First-principles data

formula, symmetry, system, functional, remark, result
rhombohedral InGaSTe, R3m, -, PET-MAD-S 1.6+D3(BJ) (machine-learned potential), -, lowest Γ-point phonon frequency excluding acoustic modes (imaginary reported as negative) 46.07 1/cm
hexagonal FeCo₇, P6̄m2, -, DFT-PBEsol, without LO-TO splitting, highest phonon wavenumber at q = 0 (without LO–TO splitting) 296 1/cm
trigonal In₄Al₂N₅P, P3m1, "oxygen-on-nitrogen substitution (O_N) (site 5 of 5), 1 in every 15 substituted", GAM, doubtful, energy of substitution -2.4 eV
(112̄0) rhombohedral VPd₂Au surface, R3m, film thickness 6.9 Å, DFT-r2SCAN, -, average nearest-neighbour interatomic distance 2.517 Å; height difference between the highest and lowest nuclei in the film 5.679 Å; minimum nearest-neighbour distance 2.253 Å
monoclinic Ag₄AlGaB₂S₈, C2, -, TM, doubtful: it includes the strain energy of another functional's geometry, formation energy referenced to the I4̄ phases of Ag₂GaBS₄ and Ag₂AlBS₄ -0.116 meV/atom
trigonal RhPCl₂, P3m1, -, PET-OMat-S+D3(BJ) (machine-learned potential), -, second-order elastic constant C44 2.89 GPa; VRH Poisson's ratio 0.333
(110) orthorhombic Nb₃SiN surface, Cmcm, film thickness 6.3 Å, DFT-PBEsol, -, surface energy σ 2.6 J m-2
hexagonal MnRhAs, P6₃mc, -, DFT-PBEsol, -, "speed of sound (shear waves, polycrystal) 1.992 km/s; Θ_D (elastic) 273.6 K"
hexagonal Li₁₀N₃Br, P6̄m2, "neutral lithium-site vacancy (V_Li) (12-fold site), simulation box of 28 atoms", DFT-PBEsol, -, total spin moment per cell 1 μ_B; highest spin magnetic moment among all atomic sites 0.355 μ_B
Hf2PtS2Se4, Cm, -, rev-vdW-DF2, -, volume 23 Å3/atom
tetragonal Cs₂ZnCl₅, P4/mmm, -, DFT-r2SCAN, -, volume 32 Å3/atom
monoclinic Mg₈RuRh₃Ir₂Au₂, Pm, -, DFT-PBEsol, -, average DOS within approximately ±0.4 eV of the Fermi level 0.589 states/eV per atom; formation energy referenced to the R3̄m phases of Mg₄Rh₂IrAu and Mg₄Ru₂IrAu 0.863 meV/atom
ScIr2In, P4/mmm, "neutral Ir vacancy, 32-atom cell, from the pure elements", DFT-PBEsol, -, formation energy 1.3 eV
orthorhombic lanthanum tantalate, -, "tellurium-on-tantalum substitution (Te_Ta), dopant: Te, 25%", optB88-vdW, -, total spin moment per cell 0.994 μ_B; highest spin magnetic moment among all atomic sites 0.209 μ_B
tetragonal silver(II) sulfate, I4̄, -, DFT-HSE06, -, calculated band gap 0.0 eV
trigonal Li₂ThAs₂, P3̄m1, "selenium-on-arsenic substitution (Se_As), 1 in every 18 substituted", DFT-PBEsol, doubtful, energy of substitution -0.9 eV
(010) orthorhombic VRh₅ surface, Cmmm, film thickness 22.5 Å, DFT-HSE06, -, average DOS within approximately ±0.2 eV of the Fermi level 0.615 states/eV per atom
TiNb3CN3, R3m, -, SevenNet-0 (machine-learned potential), without LO-TO splitting, highest phonon wavenumber at q = 0 (without LO–TO splitting) 544 1/cm
tetragonal Ni₂CuIn, I4̄m2, -, BLYP, doubtful: it includes the strain energy of another functional's geometry, formation energy 0.1 eV/atom
orthorhombic Fe₁₃InGa₂, Amm2, -, BEEF-vdW, doubtful: it includes the strain energy of another functional's geometry, formation energy 0.0 eV/atom
hexagonal Hf₂GeSb, P6₃/mmc, "tin-on-germanium substitution (Sn_Ge), 1 in every 8 substituted", PET-OMAD-S (machine-learned potential), -, energy of substitution 1.3 eV
orthorhombic CaPb₄S₅, Immm, -, DFT (LDA), -, hole effective mass (harmonic mean over directions) 0.188 m_e; Voigt–Reuss–Hill shear modulus 35.70 GPa; Hill-averaged Young's modulus 90.62 GPa; VRH Poisson's ratio 0.269; longitudinal wave speed c_L in a polycrystal 4.049 km/s
orthorhombic Ta₃NbV₆Si₆, Amm2, -, DFT-r2SCAN, -, formation energy -0.6 eV/atom
MnCoGa2, P4/mmm, -, DFT-PBEsol, -, average DOS within approximately ±0.4 eV of the Fermi level 0.538 states/eV per atom; spin polarization ratio near the Fermi energy -17.21 %; highest spin magnetic moment among all atomic sites 2.396 μ_B
tetragonal TiIrPt₂, P4/mmm, "neutral titanium on the platinum site (Ti_Pt), 32-atom supercell, elemental reference states", r2SCAN+SOC, -, formation energy -0.5 eV
In3Ga3Al4P6Sb4, Cm, -, SG4, -, formation energy -0.1 eV/atom
monoclinic Pd₅Ni₇, C2/m, -, DFT-PBEsol, without LO-TO splitting, highest phonon wavenumber at q = 0 (without LO–TO splitting) 272 1/cm
rhombohedral Sr₂RuGa, R3m, "neutral strontium-site vacancy (V_Sr) (site 1 of 2), 28-atom supercell, elemental reference states", MACE-MPA-0 (machine-learned potential), -, formation energy 1.9 eV
tetragonal Sr₂TiRuO₆, P4/mmm, -, DFT-r2SCAN, -, average DOS within approximately ±0.4 eV of the Fermi level 0.361 states/eV per atom
(112̄0) hexagonal SrPdP surface, P6̄m2, film thickness 8.2 Å, MS-PBEl, doubtful: it includes the strain energy of another functional's geometry, surface energy σ 1.0 J m-2
cubic La₃InC, Pm3̄m, -, LAK, -, volume 30 Å3/atom
(100) orthorhombic Ni₂AuZn surface, Pmmn, film thickness 4.2 Å, DFT (LDA), -, calculated band gap 0.0 eV